{"formula": "Li2MgAg4Cd", "sg": "R-3m", "xc": "DFT (LDA)", "density of states within about 0.4 eV of the Fermi level [states/eV per atom]": 0.321}
{"formula": "CoAg", "sg": "P-6m2", "case": "(11-20) slab, t_film = 6.7 Å", "xc": "DFT-PBEsol", "remark": "doubtful", "spin polarisation near the Fermi level [%]": -76.64}
{"formula": "InGaP2N4O2", "sg": "P1", "xc": "SevenNet-l3i5 (machine-learned potential)", "transverse speed of sound in a polycrystal [km/s]": 3.436, "elastic Debye temperature [K]": 487.6}
{"formula": "InGa2Al2As5", "sg": "Cm", "xc": "PBE+D3(BJ)", "theoretical widest gap near the Fermi level [eV]": 0.253, "theoretical gap between filled and empty levels [eV]": 0.253}